Computed values

PET-MAD-S 1.6 (machine-learned potential) run on NbMoPd4 in Pmmm (remark: without LO-TO splitting) finished: ω_max(Γ) = 218 cm⁻¹